Computed values

Calculations on LiGe2P3 in Cc with DFT-r2SCAN yield a hole mass (harmonic mean over directions) of 0.285 m_e and an energy relative to the Imm2 order of -2.797 meV/atom.